DFT results

compound & system & method & remark & result \\
\hline
O vacancy near the SiO$_2$/Si$_{0.5}$Ge$_{0.5}$(001) interface, with Si$_{0.5}$Ge$_{0.5}$ strained to Si & 0.9 Å into the Si0.5Ge0.5 from interface 1, total charge 0, reaction: Si-Si + H2O → Si-OH + H-Si & r²SCAN+rVV10 + transition-state theory with a kT/h prefactor & one path at one site in one model; the bonds that change differ from those named; the reactants have a lower arrangement; not checked against measurements & log₁₀ of the forward reaction rate (s⁻¹) including zero-point energy at 125 °C 9.6; log₁₀ of the forward reaction rate (s⁻¹) including zero-point energy at 400 °C 11.2 \\
Si dangling-bond site (neighbours: two C, one O) near the SiO$_2$-on-3C-SiC(001) interface & 0.8 Å into the 3C-SiC from interface 2, total charge 0, reaction: Si• + H2 → Si-H + H & r²SCAN + transition-state theory with a kT/h prefactor & one path at one site in one model; the same calculation in HSE06 missed its lab check & log₁₀ of the forward reaction rate (s⁻¹) including zero-point energy at 125 °C -2.2; log₁₀ of the forward reaction rate (s⁻¹) including zero-point energy at 400 °C 4.2 \\
regular Si-O bond near the interface of SiO2 on relaxed Si0.25Ge0.75(001) & 2.1 Å into the amorphous SiO2 from interface 1, total charge 0, reaction: among the atoms of Si-O + H2, a step that breaks Si-O and H-H and forms Si-H and O-H & HSE06 + transition-state theory with a kT/h prefactor & one path at one site in one model; a more direct path may be much lower; not checked against measurements & log₁₀ of the forward reaction rate (s⁻¹) including zero-point energy at 125 °C -26.6; log₁₀ of the forward reaction rate (s⁻¹) including zero-point energy at 400 °C -10.2; base-10 logarithm of the reverse rate constant (s⁻¹) including zero-point energy at 125 °C -1.3; base-10 logarithm of the reverse rate constant (s⁻¹) including zero-point energy at 400 °C 4.7 \\
near-interface Si dangling-bond defect backed by one Si and two O in SiO$_2$ on Si(001) (model 2) & 0.9 Å into the amorphous SiO2 from interface 1, total charge 0, reaction: Si-Cl + H2O → Si-OH + HCl & HSE06 + transition-state theory with a kT/h prefactor & one path at one site in one model; not checked against measurements & log₁₀ of the forward reaction rate (s⁻¹) including zero-point energy at 125 °C -4.9; log₁₀ of the forward reaction rate (s⁻¹) including zero-point energy at 400 °C 2.6; base-10 logarithm of the reverse rate constant (s⁻¹) including zero-point energy at 125 °C -8.8; base-10 logarithm of the reverse rate constant (s⁻¹) including zero-point energy at 400 °C 0.3 \\
Ga dangling bond backed by two As atoms and one O atom near the Al$_2$O$_3$ interface with the cation-terminated (001) face of In$_{0.5}$Ga$_{0.5}$As & 0.5 Å into the In0.5Ga0.5As from interface 1, the upper cation-terminated (001) face of In0.5Ga0.5As against Al2O3, total charge 0, reaction: among the atoms of Ga• + HCl, a step that breaks As-In, In-O, O-Al and Cl-H and forms In-O, In-Cl, Ga-H and Al-O & HISS + transition-state theory with a kT/h prefactor & one path at one site in one model; a more direct path may be much lower; the reactants have a lower arrangement; not checked against measurements & log₁₀ of the forward reaction rate (s⁻¹) including zero-point energy at 125 °C 10.2; log₁₀ of the forward reaction rate (s⁻¹) including zero-point energy at 400 °C 11.5 \\
Si dangling bond back-bonded to three Si atoms near the HfSiO$_4$/Si(001) interface & 0.5 Å into the Si from interface 2, the lower (001) face of Si against HfSiO4, total charge 0, reaction: Si• + HF → Si-F + H & r²SCAN + transition-state theory with a kT/h prefactor & one path at one site in one model; the released atom ends up bonded, not free; not checked against measurements & log₁₀ of the forward reaction rate (s⁻¹) including zero-point energy at 125 °C -2.5; log₁₀ of the forward reaction rate (s⁻¹) including zero-point energy at 400 °C 4.0; base-10 logarithm of the reverse rate constant (s⁻¹) including zero-point energy at 125 °C -7.5; base-10 logarithm of the reverse rate constant (s⁻¹) including zero-point energy at 400 °C 1.1 \\
V_O near the orthorhombic HfO$_2$(100)/amorphous SiO$_2$ interface & 5.8 Å into the orthorhombic HfO2 from interface 1, total charge +1, reaction: H in the O vacancy → the vacancy + H on a nearby anion & r²SCAN + transition-state theory with a kT/h prefactor & one path at one site in one model; not checked against measurements & log₁₀ of the forward reaction rate (s⁻¹) including zero-point energy at 125 °C -24.8; log₁₀ of the forward reaction rate (s⁻¹) including zero-point energy at 400 °C -9.2 \\
oxygen vacancy near the GeO$_2$/Ge(001) interface & 2.1 Å into the amorphous GeO2 from interface 1, total charge +1, reaction: Ge-H-Ge → Ge-Ge + H on a nearby anion & HISS + transition-state theory with a kT/h prefactor & one path at one site in one model; not checked against measurements & log₁₀ of the forward reaction rate (s⁻¹) including zero-point energy at 125 °C -6.1; log₁₀ of the forward reaction rate (s⁻¹) including zero-point energy at 400 °C 1.9 \\
a regular Si-O bond near the interface of SiO2 on GaN(1-100) & 1.3 Å into the amorphous SiO2 from interface 1, total charge 0, reaction: among the atoms of Si-O + a free H atom, a step that forms O-H & r²SCAN+rVV10 + transition-state theory with a kT/h prefactor & one path at one site in one model; a more direct path may be much lower; not checked against measurements & log₁₀ of the forward reaction rate (s⁻¹) including zero-point energy at 125 °C 1.3; log₁₀ of the forward reaction rate (s⁻¹) including zero-point energy at 400 °C 6.3 \\
regular Si-O bond near the Al$_2$O$_3$/Si(001) interface & 0.0 Å into the Si from interface 1, the upper (001) face of Si against Al2O3, total charge 0, reaction: Si-O + HF → Si-F + H-O & HSE06 + transition-state theory with a kT/h prefactor & one path at one site in one model; not checked against measurements & log₁₀ of the forward reaction rate (s⁻¹) including zero-point energy at 125 °C -16.5; log₁₀ of the forward reaction rate (s⁻¹) including zero-point energy at 400 °C -4.3; base-10 logarithm of the reverse rate constant (s⁻¹) including zero-point energy at 125 °C 1.2; base-10 logarithm of the reverse rate constant (s⁻¹) including zero-point energy at 400 °C 6.2 \\